First-principles data

β-Si₃N₄, Hg_Si, defect charge +1, electron spin 3/2, point symmetry ~C1
functional: PBEsol on HSE06 geometries
remark: the ground state is unsure
total net spin on mercury atoms: 0.18 electrons
total net spin on nitrogen atoms: 2.77 electrons
total net spin on silicon atoms: 0.04 electrons